r²SCAN+rVV10 gives an F atom (bonded to Ru of the surface; F-surface Ru 2.01 Å) of reacted ClF3 (split into ClF2 (on Ru) and F (on Ru)) on H-covered Ru(0001) (θ = 1 ML, fcc sites) (0.99 nm⁻² coverage) (remark: other products may be lower) a vertical distance above the highest heavy atom of the adsorbate-free surface of 1.9 angstrom.
harmonic transition-state theory on r²SCAN+rVV10//rev-vdW-DF2 predicts that the decomposition of adsorbed Mo(HCl)(NH2)Cl3 to adsorbed Mo(NH2)Cl3 and HCl over the Mo/N-terminated (001) surface of β-Mo2N (remark: the same calculation in rev-vdW-DF2 missed its lab check on barriers; may include the slab's own magnetism) has a base-10 logarithm of the forward reaction rate constant in s⁻¹ at 200 °C of 10.3, a base-10 logarithm of the forward reaction rate constant in s⁻¹ at 300 °C of 10.7, a base-10 logarithm of the forward reaction rate constant in s⁻¹ at 400 °C of 11.0 and a 300 °C reverse rate constant per site at unit coverages, log10(k/s⁻¹) of 9.4.
HSE06 on r²SCAN geometries predicts that positive (interstitial-type) Frank partial with an W interstitial in Si (Fd-3m, no. 227) (Burgers vector 1/3⟨111⟩, line along ⟨110⟩, fault plane (111), core structure: 5/7 ring, with every atom fourfold, one defect per 15.4 Å of line) (remark: the same calculation in r2SCAN missed its lab check) has an E_b to the dislocation (q = 0, E_b > 0 attractive) of 1.42 eV.
PBEsol ΔSCF on r²SCAN+rVV10 geometries predicts that an F atom (bonded to Al of the surface; accepting an H bond from O; one of 2 alike) of reacted ClF3 (split into ClFO (with O from the slab, with no bond to the surface) and 2 × F (on Al)) on amorphous Al2O3 with 7.2 OH per nm² (coverage 0.90 per nm²) (remark: not checked against measurements; one small patch, and a learned potential made the glass; the surface is metastable, as it has a lower form; other products may be lower) has a F 1s binding energy minus the mean 1s binding energy of the inequivalent F atoms bonded to Cl in gaseous ClF3 of -4.21 eV.